Relaxed structures from a DFT study of SiH3 adsorbed on Si-terminated NiSi2(111) precovered with 15.6 Si per nm²

They can include metastable forms and reference structures, such as a clean host or a free molecule. Learned potentials proposed many of the starting structures, and made any amorphous part.

A slab (H3Ni36Si91), relaxed in rev-vdW-DF2 with the first 54 atoms held:
130
Lattice="11.5344 0 0 -5.7672 9.9891 0 0 0 30" pbc="T T F"
Si 0 2.22 6
Si 3.845 2.22 6
Si 7.69 2.22 6
Si -1.922 5.55 6
Si 1.922 5.55 6
Si 5.767 5.55 6
Si -3.845 8.879 6
Si 0 8.879 6
Si 3.845 8.879 6
Ni 1.922 1.11 6.785
Ni 5.767 1.11 6.785
Ni 9.612 1.11 6.785
Ni 0 4.44 6.785
Ni 3.845 4.44 6.785
Ni 7.69 4.44 6.785
Ni -1.922 7.769 6.785
Ni 1.922 7.769 6.785
Ni 5.767 7.769 6.785
Si 0 0 7.57
Si 3.845 0 7.57
Si 7.69 0 7.57
Si -1.922 3.33 7.57
Si 1.922 3.33 7.57
Si 5.767 3.33 7.57
Si -3.845 6.659 7.57
Si 0 6.659 7.57
Si 3.845 6.659 7.57
Si 1.922 1.11 9.139
Si 5.767 1.11 9.139
Si 9.612 1.11 9.139
Si 0 4.44 9.139
Si 3.845 4.44 9.139
Si 7.69 4.44 9.139
Si -1.922 7.769 9.139
Si 1.922 7.769 9.139
Si 5.767 7.769 9.139
Ni 0 0 9.924
Ni 3.845 0 9.924
Ni 7.69 0 9.924
Ni -1.922 3.33 9.924
Ni 1.922 3.33 9.924
Ni 5.767 3.33 9.924
Ni -3.845 6.659 9.924
Ni 0 6.659 9.924
Ni 3.845 6.659 9.924
Si 0 2.22 10.709
Si 3.845 2.22 10.709
Si 7.69 2.22 10.709
Si -1.922 5.55 10.709
Si 1.922 5.55 10.709
Si 5.767 5.55 10.709
Si -3.845 8.879 10.709
Si 0 8.879 10.709
Si 3.845 8.879 10.709
Si -1.91 3.322 12.26
Si 1.947 3.327 12.279
Si 5.807 3.324 12.262
Si -3.819 6.628 12.262
Si 0.025 6.645 12.287
Si 3.871 6.644 12.287
Si -5.752 9.969 12.279
Si -1.89 9.97 12.281
Si 1.947 9.975 12.287
Ni -0.005 2.222 13.05
Ni 3.901 2.227 13.057
Ni 7.715 2.22 13.059
Ni -1.91 5.527 13.059
Ni 1.951 5.532 13.095
Ni 5.806 5.527 13.061
Ni -3.823 8.827 13.057
Ni 0.02 8.868 13.097
Ni 3.874 8.864 13.094
Si 1.945 1.097 13.654
Si 5.817 1.104 13.869
Si 9.617 1.102 13.864
Si 0.009 4.439 13.864
Si 3.891 4.442 13.875
Si 7.718 4.423 13.9
Si -1.893 7.729 13.869
Si 5.788 7.728 13.875
Si 1.948 7.755 13.895
Si 0.004 2.217 15.393
Si 3.928 2.222 15.401
Si 7.732 2.214 15.416
Si -1.896 5.516 15.416
Si 5.826 5.516 15.42
Si -3.805 8.806 15.401
Si 1.966 5.516 15.458
Si 0.033 8.86 15.459
Si 3.896 8.858 15.458
Ni 1.971 1.082 15.879
Ni 5.838 1.101 16.243
Ni 9.629 1.096 16.236
Ni 0.021 4.431 16.236
Ni -1.879 7.713 16.243
Ni 3.918 4.431 16.253
Ni 7.738 4.412 16.293
Ni 1.966 7.744 16.264
Ni 5.812 7.71 16.253
Si 0.14 0.029 16.761
Si 3.797 0.027 16.765
Si 1.968 3.194 16.76
Si -1.869 3.299 17.022
Si 5.809 3.3 17.029
Si -3.798 6.638 17.029
Si 0.047 6.636 17.012
Si 3.884 6.637 17.021
Si 1.966 9.96 17.013
Si 5.867 1.148 18.693
Si 9.536 1.15 18.689
Si 7.704 4.431 18.701
Si -0.072 4.485 18.689
Si 3.946 4.481 18.704
Si -1.905 7.663 18.693
Si 5.782 7.661 18.704
Si 1.934 7.763 18.685
Si 0.061 0.019 19.092
Si 3.819 0.015 19.102
Si 1.937 3.268 19.092
Si 5.821 3.336 19.703
Si 9.599 3.337 19.69
Si 7.711 6.609 19.703
Si 0.022 6.651 19.697
Si 3.857 6.652 19.715
Si 1.94 9.975 19.697
Si 1.936 1.102 20.042
Si 1.939 1.101 22.39
H 3.189 1.754 22.882
H 0.75 1.857 22.885
H -3.887 9.683 22.884

A slab (H3Ni36Si91), relaxed in rev-vdW-DF2 with the first 54 atoms held:
130
Lattice="11.5344 0 0 -5.7672 9.9891 0 0 0 30" pbc="T T F"
Si 0 2.22 6
Si 3.845 2.22 6
Si 7.69 2.22 6
Si -1.922 5.55 6
Si 1.922 5.55 6
Si 5.767 5.55 6
Si -3.845 8.879 6
Si 0 8.879 6
Si 3.845 8.879 6
Ni 1.922 1.11 6.785
Ni 5.767 1.11 6.785
Ni 9.612 1.11 6.785
Ni 0 4.44 6.785
Ni 3.845 4.44 6.785
Ni 7.69 4.44 6.785
Ni -1.922 7.769 6.785
Ni 1.922 7.769 6.785
Ni 5.767 7.769 6.785
Si 0 0 7.57
Si 3.845 0 7.57
Si 7.69 0 7.57
Si -1.922 3.33 7.57
Si 1.922 3.33 7.57
Si 5.767 3.33 7.57
Si -3.845 6.659 7.57
Si 0 6.659 7.57
Si 3.845 6.659 7.57
Si 1.922 1.11 9.139
Si 5.767 1.11 9.139
Si 9.612 1.11 9.139
Si 0 4.44 9.139
Si 3.845 4.44 9.139
Si 7.69 4.44 9.139
Si -1.922 7.769 9.139
Si 1.922 7.769 9.139
Si 5.767 7.769 9.139
Ni 0 0 9.924
Ni 3.845 0 9.924
Ni 7.69 0 9.924
Ni -1.922 3.33 9.924
Ni 1.922 3.33 9.924
Ni 5.767 3.33 9.924
Ni -3.845 6.659 9.924
Ni 0 6.659 9.924
Ni 3.845 6.659 9.924
Si 0 2.22 10.709
Si 3.845 2.22 10.709
Si 7.69 2.22 10.709
Si -1.922 5.55 10.709
Si 1.922 5.55 10.709
Si 5.767 5.55 10.709
Si -3.845 8.879 10.709
Si 0 8.879 10.709
Si 3.845 8.879 10.709
Si -1.901 3.317 12.274
Si 1.946 3.319 12.276
Si 5.79 3.317 12.276
Si -3.822 6.647 12.276
Si 0.025 6.648 12.275
Si 3.869 6.645 12.281
Si -5.746 9.975 12.276
Si -1.9 9.976 12.275
Si 1.945 9.973 12.275
Ni 0.022 2.207 13.071
Ni 3.865 2.206 13.066
Ni 7.711 2.204 13.07
Ni -1.898 5.539 13.07
Ni 1.945 5.537 13.07
Ni 5.794 5.534 13.072
Ni -3.823 8.868 13.066
Ni 0.02 8.868 13.066
Ni 3.867 8.866 13.07
Si 1.948 1.095 13.864
Si 5.785 1.096 13.864
Si 9.634 1.093 13.863
Si 0.026 4.43 13.863
Si 3.869 4.426 13.866
Si 7.713 4.426 13.864
Si -1.901 7.761 13.864
Si 1.942 7.758 13.867
Si 5.791 7.756 13.866
Si 0.043 2.195 15.412
Si 3.877 2.198 15.418
Si 7.712 2.191 15.412
Si -1.886 5.544 15.412
Si 1.96 5.53 15.425
Si 5.808 5.526 15.425
Si -3.81 8.862 15.419
Si 0.033 8.86 15.419
Si 3.881 8.856 15.425
Ni 1.962 1.087 16.227
Ni 5.802 1.085 16.227
Ni 9.65 1.076 16.249
Ni 0.048 4.424 16.249
Ni 3.892 4.413 16.228
Ni 7.737 4.412 16.246
Ni 1.965 7.745 16.23
Ni 5.814 7.742 16.228
Ni -1.883 7.751 16.227
Si -1.869 3.299 16.82
Si 1.968 3.305 16.978
Si 5.804 3.302 16.981
Si -3.803 6.641 16.981
Si 0.034 6.649 16.978
Si 3.885 6.636 16.971
Si -5.723 9.962 16.978
Si -1.889 9.97 16.975
Si 1.948 9.965 16.978
Si 1.857 1.148 18.647
Si 5.697 1.147 18.645
Si 3.775 4.481 18.641
Si -1.989 7.812 18.646
Si 1.862 7.804 18.641
Si 5.696 7.81 18.641
Si 9.546 1.154 18.657
Si -0.071 4.476 18.657
Si 7.598 4.493 18.656
Si 9.522 3.382 19.544
Si 3.78 0.037 19.603
Si 7.624 0.028 19.59
Si 11.47 0.032 19.595
Si 1.863 3.37 19.594
Si 5.686 3.367 19.601
Si -0.057 6.702 19.591
Si 3.781 6.696 19.603
Si 7.617 6.711 19.6
Si 9.552 3.37 21.916
H 8.35 2.645 22.425
H -0.745 2.68 22.384
H -1.992 4.777 22.417

A slab (Ni36Si90), relaxed in rev-vdW-DF2 with the first 54 atoms held:
126
Lattice="11.5344 0 0 -5.7672 9.9891 0 0 0 30" pbc="T T F"
Si 0 2.22 6
Si 3.845 2.22 6
Si 7.69 2.22 6
Si -1.922 5.55 6
Si 1.922 5.55 6
Si 5.767 5.55 6
Si -3.845 8.879 6
Si 0 8.879 6
Si 3.845 8.879 6
Ni 1.922 1.11 6.785
Ni 5.767 1.11 6.785
Ni 9.612 1.11 6.785
Ni 0 4.44 6.785
Ni 3.845 4.44 6.785
Ni 7.69 4.44 6.785
Ni -1.922 7.769 6.785
Ni 1.922 7.769 6.785
Ni 5.767 7.769 6.785
Si 0 0 7.57
Si 3.845 0 7.57
Si 7.69 0 7.57
Si -1.922 3.33 7.57
Si 1.922 3.33 7.57
Si 5.767 3.33 7.57
Si -3.845 6.659 7.57
Si 0 6.659 7.57
Si 3.845 6.659 7.57
Si 1.922 1.11 9.139
Si 5.767 1.11 9.139
Si 9.612 1.11 9.139
Si 0 4.44 9.139
Si 3.845 4.44 9.139
Si 7.69 4.44 9.139
Si -1.922 7.769 9.139
Si 1.922 7.769 9.139
Si 5.767 7.769 9.139
Ni 0 0 9.924
Ni 3.845 0 9.924
Ni 7.69 0 9.924
Ni -1.922 3.33 9.924
Ni 1.922 3.33 9.924
Ni 5.767 3.33 9.924
Ni -3.845 6.659 9.924
Ni 0 6.659 9.924
Ni 3.845 6.659 9.924
Si 0 2.22 10.709
Si 3.845 2.22 10.709
Si 7.69 2.22 10.709
Si -1.922 5.55 10.709
Si 1.922 5.55 10.709
Si 5.767 5.55 10.709
Si -3.845 8.879 10.709
Si 0 8.879 10.709
Si 3.845 8.879 10.709
Si -1.912 3.324 12.263
Si 1.947 3.328 12.275
Si 5.811 3.324 12.264
Si -3.818 6.625 12.264
Si 0.026 6.645 12.289
Si 3.872 6.644 12.289
Si -5.753 9.968 12.275
Si -1.888 9.969 12.277
Si 1.948 9.974 12.289
Ni -0.005 2.223 13.042
Ni 3.903 2.228 13.046
Ni -3.822 8.825 13.046
Ni 7.716 2.215 13.066
Ni -1.905 5.529 13.066
Ni 1.952 5.533 13.094
Ni 5.805 5.528 13.066
Ni 0.022 8.867 13.095
Ni 3.874 8.862 13.094
Si 1.946 1.096 13.643
Si 5.814 1.103 13.869
Si 9.623 1.101 13.865
Si 0.014 4.435 13.865
Si 3.89 4.438 13.876
Si 7.72 4.422 13.899
Si -1.893 7.733 13.869
Si 5.791 7.73 13.876
Si 1.949 7.754 13.894
Si 0.01 2.214 15.382
Si 3.93 2.219 15.389
Si 7.737 2.205 15.429
Si -1.886 5.516 15.429
Si 5.827 5.515 15.431
Si -3.802 8.806 15.389
Si 1.972 5.514 15.459
Si 0.038 8.857 15.46
Si 3.901 8.855 15.459
Ni 1.973 1.081 15.859
Ni 5.831 1.094 16.244
Ni 9.646 1.088 16.237
Ni 0.036 4.421 16.237
Ni -1.877 7.722 16.243
Ni 3.913 4.423 16.253
Ni 7.743 4.409 16.285
Ni 1.97 7.742 16.252
Ni 5.816 7.719 16.253
Si 0.156 0.033 16.773
Si 3.79 0.032 16.771
Si 1.972 3.178 16.772
Si -1.858 3.292 17.026
Si 5.807 3.295 17.033
Si -3.795 6.642 17.033
Si 0.046 6.631 17.006
Si 3.891 6.633 17.018
Si 1.97 9.963 17.006
Si 5.819 1.111 18.693
Si 9.618 1.11 18.689
Si 0.003 4.434 18.689
Si 3.909 4.433 18.703
Si 7.725 4.419 18.689
Si -1.897 7.723 18.693
Si 5.805 7.717 18.703
Si 1.954 7.751 18.679
Si 0.218 0.085 19.115
Si 3.687 0.091 19.114
Si 1.958 3.098 19.115
Si -1.905 3.319 19.649
Si 0.027 6.636 19.634
Si 1.956 9.978 19.634
Si 5.829 3.32 19.661
Si -3.806 6.61 19.661
Si 3.885 6.637 19.659
Si 1.951 1.093 20.452
